diamond-cubic Ge (space group Fd-3m), As on Ge's site next to In on Ge's site / HSE06 / total magnetic moment in charge state 0 0 μB